DFT results

P substituting for Se in Cu3SbSe4 in P-43m (1 in 16) was studied in vdW-DF-cx (remark: doubtful: it includes the strain energy of another functional's geometry), where its substitution energy equals 0.64 eV. Within GGA-PBEsol, a Rb(Cs) center (site 1 of 2) in Cs3RhF6 in R-3 (1-in-9 replacement) is found to have a substitution energy of -0.11 eV.